DFT results

Task: estimate the DFT (r2SCAN) result for MgInSn6 (P4/mmm).
Answer: real part of the dielectric function at 633 nm -42 and imaginary permittivity ε″ at 633 nm 26

Q: What does r²SCAN+rVV10 give for BaCuS3 (P21)?
A: The real part of the dielectric function at 633 nm is 4.3 and the imaginary permittivity ε″ at 633 nm is 1.7.

Q: What does DFT (r2SCAN) give for YVB4 (P6/mmm)?
A: The real part of the dielectric function at 633 nm is 0.32 and the imaginary permittivity ε″ at 633 nm is 24.

Q: What does r²SCAN+rVV10 give for La4PTe3 (R-3m)?
A: The real part of the dielectric function at 633 nm is 2.7 and the imaginary permittivity ε″ at 633 nm is 2.5.

Task: estimate the DFT (r2SCAN) result for MgTi3 (P-6m2).
Answer: real part of the dielectric function at 633 nm -4.5 and imaginary permittivity ε″ at 633 nm 19

Q: What does DFT (r2SCAN) give for Sc6AsP2S3 (C2/m)?
A: The real part of the dielectric function at 633 nm is 4.9 and the imaginary permittivity ε″ at 633 nm is 4.2.

Q: What does DFT (r2SCAN) give for Lu3C2H (Immm)?
A: The real part of the dielectric function at 633 nm is 8.9 and the imaginary permittivity ε″ at 633 nm is 8.6.

Task: estimate the DFT (r2SCAN) result for Rh2InSi2 (I4/mmm).
Answer: real part of the dielectric function at 633 nm 4.0 and imaginary permittivity ε″ at 633 nm 11

Task: estimate the DFT (r2SCAN) result for CaIr2AlSi (P4/nmm).
Answer: real part of the dielectric function at 633 nm 0.93 and imaginary permittivity ε″ at 633 nm 19

Q: What does DFT (r2SCAN) give for YIr2Al9 (I41/amd)?
A: The real part of the dielectric function at 633 nm is 2.3 and the imaginary permittivity ε″ at 633 nm is 29.

Task: estimate the DFT (r2SCAN) result for MgCoSi3 (Cmmm).
Answer: real part of the dielectric function at 633 nm 1.8 and imaginary permittivity ε″ at 633 nm 15

Q: What does DFT (r2SCAN) give for SrCa2Pt9 (R-3m)?
A: The real part of the dielectric function at 633 nm is -9.6 and the imaginary permittivity ε″ at 633 nm is 24.

Task: estimate the DFT (r2SCAN) result for Fe3Pt2 (P4/mmm).
Answer: real part of the dielectric function at 633 nm 1.7 and imaginary permittivity ε″ at 633 nm 28

Task: estimate the DFT (r2SCAN) result for MgZr2TaN4 (P2/m).
Answer: real part of the dielectric function at 633 nm -9.0 and imaginary permittivity ε″ at 633 nm 5.2

Q: What does DFT (r2SCAN) give for SrLa2 (P-3m1)?
A: The real part of the dielectric function at 633 nm is -9.0 and the imaginary permittivity ε″ at 633 nm is 18.

Q: What does DFT (r2SCAN) give for ZrTiCS (P-3m1)?
A: The real part of the dielectric function at 633 nm is 0.33 and the imaginary permittivity ε″ at 633 nm is 13.